{"compound": "the aqueous oxidation of the Si-H bond of SiH2(GeH3)-H (a cluster model of SiGe) by H2O2 with HF", "system": "3 further explicit waters, etchant at 1 mol/L, its parts already together, multistep oxidation", "method": "ωB97M-V/SMD//B3LYP-D4", "remark": "this method missed its lab check; the change with temperature is unreliable", "maximum Gibbs energy rise from the reactants or any minimum to a later transition state at 80 °C [kJ mol⁻¹]": 150.0, "log10(k_Eyring/s⁻¹) per bond at 80 °C with 1 mol/L pre-associated etchant": -9.3}
{"compound": "the aqueous cleavage of the Si-O bond of Si(OH)3-OAs(OH)2 (a cluster model of arsenic-doped oxide) by F⁻ with NH4⁺", "system": "3 further explicit waters, etchant at 1 mol/L, its parts already together, associative path", "method": "ωB97M-V/SMD//B3LYP-D4", "remark": "this method missed its lab check; the change with temperature is unreliable", "maximum Gibbs energy rise from the reactants or any minimum to a later transition state at 80 °C [kJ mol⁻¹]": 58.3, "log10(k_Eyring/s⁻¹) per bond at 80 °C with 1 mol/L pre-associated etchant": 4.2}
{"compound": "acid hydrolysis of the Ga–O bond in the Ga2O3 cluster model GaF2(H2O)-OGa(OH)2(H2O) by aqueous H3O⁺", "system": "1 M etchant, +3 explicit H2O, hydrolytic cleavage", "method": "ωB97M-V/SMD//B3LYP-D4", "remark": "this method missed its lab check; the change with temperature is unreliable; the metal has fewer neighbors than in many solids, so may react far more easily than its film; the metal may hold too few waters; ωB97M-V's barriers on metals are below measured ones; forms with a further bridge, which can be much lower, were left out", "maximum Gibbs energy rise from the reactants or any minimum to a later transition state at 80 °C [kJ mol⁻¹]": 49.8, "common logarithm of the transition-state theory (TST) rate per bond per second in 1 molar etchant at 80 °C": 5.5, "maximum Gibbs energy rise from the reactants or any minimum to a later transition state at 160 °C [kJ mol⁻¹]": 52.3, "common logarithm of the transition-state theory (TST) rate per bond per second in 1 molar etchant at 160 °C": 6.6}
{"compound": "wet-etch step in which HF in water breaks the Ti-O bond of the TiO2 cluster model Ti(OH)F2-OTi(OH)3", "system": "with 3 extra explicit water molecules and 1 M etchant, route where the new group first attaches to the metal", "method": "ωB97M-V/SMD//B3LYP-D4", "remark": "this method missed its lab check; the change with temperature is unreliable; rough, as its top isn't a saddle; the metal has fewer neighbors than in many solids, so may react far more easily than its film; the metal may hold too few waters; ωB97M-V's barriers on metals are below measured ones; forms with a further bridge, which can be much lower, were left out", "maximum Gibbs energy rise from the reactants or any minimum to a later transition state at 80 °C [kJ mol⁻¹]": 59.9, "common logarithm of the transition-state theory (TST) rate per bond per second in 1 molar etchant at 80 °C": 4.0}
{"compound": "the aqueous cleavage of the Cd-Se bond of Cd(OH)(H2O)2-SeH (a cluster model of CdSe) by HCl", "system": "3 further explicit waters, etchant at 1 mol/L, its parts already together, a path on which the metal first binds the new group", "method": "ωB97M-V/SMD//B3LYP-D4", "remark": "this method missed its lab check; the change with temperature is unreliable; the metal has fewer neighbors than in many solids, so may react far more easily than its film; the metal may hold too few waters; ωB97M-V's barriers on metals are below measured ones", "maximum Gibbs energy rise from the reactants or any minimum to a later transition state at 80 °C [kJ mol⁻¹]": 47.3, "log10(k_Eyring/s⁻¹) per bond at 80 °C with 1 mol/L pre-associated etchant": 5.9}
{"compound": "attack by two HF(aq) on the SiN_x model cluster Si(OH)F2-NHSiH3 with rupture of the Si–N bond", "system": "extra explicit H2O: 3, etchant: 1 mol/L, preassociated, mechanism: associative", "method": "ωB97M-V/SMD//B3LYP-D4", "remark": "this method missed its lab check; the change with temperature is unreliable; ωB97M-V's Si-N barriers are far below those from measured etch rates", "maximum Gibbs energy rise from the reactants or any minimum to a later transition state at 80 °C [kJ mol⁻¹]": 49.7, "log10(k_Eyring/s⁻¹) per bond at 80 °C with 1 mol/L pre-associated etchant": 5.5}
{"compound": "aqueous-phase rupture of the Si–H bond of SiF3-H by the OH⁻ anion, with the N(CH3)4⁺ cation", "system": "extra explicit H2O: 3, etchant: 1 mol/L, preassociated, mechanism: associative", "method": "ωB97M-V/SMD//B3LYP-D4", "remark": "this method missed its lab check; the change with temperature is unreliable; another path, with a much lower barrier, may be taken instead", "maximum Gibbs energy rise from the reactants or any minimum to a later transition state at 80 °C [kJ mol⁻¹]": 103.1, "log10(k_Eyring/s⁻¹) per bond at 80 °C with 1 mol/L pre-associated etchant": -2.4}
{"compound": "aqueous Si-C hydrolysis of low-k OSG (cluster model SiF3-CH3)", "system": "cluster-continuum, 1 added explicit waters, pure H2O, addition–elimination via an adduct", "method": "ωB97M-V/SMD//B3LYP-D4", "remark": "this method missed its lab check; the change with temperature is unreliable", "maximum Gibbs energy rise from the reactants or any minimum to a later transition state at 80 °C [kJ mol⁻¹]": 172.5, "log10 k (Eyring, per bond, k in s⁻¹, 80 °C, pure water)": -12.6, "log10 k (Eyring, per bond, k in s⁻¹, 160 °C, pure water)": -9.4}
{"compound": "aqueous cleavage of the Si-Si bond of Si(OH)3-Si(OH)3 (a cluster model of silicon) by water", "system": "associative mechanism, in pure water, 3 extra water molecules treated explicitly", "method": "ωB97M-V/SMD//B3LYP-D4", "remark": "this method missed its lab check; the change with temperature is unreliable", "maximum Gibbs energy rise from the reactants or any minimum to a later transition state at 80 °C [kJ mol⁻¹]": 118.5, "log10 k (Eyring, per bond, k in s⁻¹, 80 °C, pure water)": -4.7, "maximum Gibbs energy rise from the reactants or any minimum to a later transition state at 160 °C [kJ mol⁻¹]": 134.9, "log10 k (Eyring, per bond, k in s⁻¹, 160 °C, pure water)": -3.3}
{"compound": "the aqueous cleavage of the Si-Si bond of SiH3-SiH3 (a cluster model of silicon) by OH⁻", "system": "4 further explicit waters, etchant at 1 mol/L, associative path", "method": "ωB97M-V/SMD//B3LYP-D4", "remark": "this method missed its lab check; the change with temperature is unreliable", "maximum Gibbs energy rise from the reactants or any minimum to a later transition state at 80 °C [kJ mol⁻¹]": 52.5, "common logarithm of the transition-state theory (TST) rate per bond per second in 1 molar etchant at 80 °C": 5.1}
{"compound": "low-k OSG hydrolysis in water with NH3 assisting (cluster Si(OH)2F-CH3, Si-C bond broken)", "system": "1 M etchant, 3 more waters treated explicitly, associative channel", "method": "ωB97M-V/SMD//B3LYP-D4", "remark": "this method missed its lab check; the change with temperature is unreliable", "maximum Gibbs energy rise from the reactants or any minimum to a later transition state at 80 °C [kJ mol⁻¹]": 164.7, "common logarithm of the transition-state theory (TST) rate per bond per second in 1 molar etchant at 80 °C": -11.5}
{"compound": "hydrolytic cleavage in water of the silicon–bromine bond on a halogen-etched silicon surface modeled as a Si(SiH3)3–Br cluster", "system": "cluster-continuum, 1 added explicit waters, pure H2O, addition–elimination via an adduct", "method": "ωB97M-V/SMD//B3LYP-D4", "remark": "this method missed its lab check; the change with temperature is unreliable; rough, as its top isn't a saddle", "maximum Gibbs energy rise from the reactants or any minimum to a later transition state at 80 °C [kJ mol⁻¹]": 73.6, "log10 k (Eyring, per bond, k in s⁻¹, 80 °C, pure water)": 2.0, "maximum Gibbs energy rise from the reactants or any minimum to a later transition state at 160 °C [kJ mol⁻¹]": 85.1, "log10 k (Eyring, per bond, k in s⁻¹, 160 °C, pure water)": 2.7}